Computed values

## MnFe2Si (Fm-3m), (110) surface, 7.7 Å film
PET-OMat-S (machine-learned potential) results
surface energy γ: 2.2 J m-2